Calculated properties

- amorphous In67Ga33 oxide: r²SCAN (remark: a learned potential made the glass) static relative permittivity εr 14.874